InAl2As2Bi [P3m1, #156], on the lattice of InAl2As2Sb
functional: GW (G₀W₀@HSE06)
theoretical min. direct gap: 0.792 eV

LuFrTe2 [P63/mmc, #194]
functional: DFT-HSE06
theoretical min. direct gap: 2.277 eV

RuAsP [Pmn21, #31], +1% biaxial strain in the (001) plane
functional: rev-vdW-DF2
theoretical min. direct gap: 0.845 eV

CsGaSe2 [C2/c], at 1 GPa
functional: DFT-HSE06
theoretical min. direct gap: 3.700 eV

Ga2Al2PSb3 [Pmm2], on the lattice of Ga2Al2PAs3
functional: DFT-r2SCAN
theoretical min. direct gap: 0.458 eV

LaTe2 [C2/m], +1.5% uniaxial strain along [100], other dimensions held
functional: DFT-r2SCAN
theoretical min. direct gap: 1.212 eV

SnO2 [Pbca, #61]
functional: r2SCAN+SOC
theoretical min. direct gap: 2.035 eV
experiment: SnO2 (rutile, P42/mnm): band gap 3.54 eV (298 K, direct)

Al5ScN6 [P31m, #157], on the lattice of GaAl5N6
functional: DFT-HSE06
theoretical min. direct gap: 5.529 eV

BiPTe2S [P2/m, #10]
functional: HSE03
theoretical min. direct gap: 0.359 eV

antiperovskite SnSr3O, +1.6% uniaxial strain along [001], other dimensions held
functional: HSE12
theoretical min. direct gap: 0.331 eV
energy relative to the unstrained structure: 2.133 meV/atom
uniaxial stress (tension positive): 1.575 GPa

LaBrClI [Pm, #6]
functional: DFT-PBEsol
theoretical min. direct gap: 2.629 eV

GeC [R-3m], +1.5% biaxial strain in the (10-10) plane
functional: OFR2
theoretical min. direct gap: 1.535 eV

Ca3S2Te [P-3m1, #164], -0.75% biaxial strain in the (0001) plane
functional: DD-r2SCANH
theoretical min. direct gap: 3.385 eV

ZnBeTe2 [R3m, #160], +3% biaxial strain in the (0001) plane
functional: DD-PBE0
theoretical min. direct gap: 2.450 eV

LiMg2AlSe4 [I-4]
functional: DFT-HSE06
theoretical min. direct gap: 3.664 eV

ordered GeS0.8Te0.2 [R-3m, #166]
functional: DFT-r2SCAN
remark: doubtful: the gap is so narrow that the bands may be crossed or inverted
theoretical min. direct gap: 0.116 eV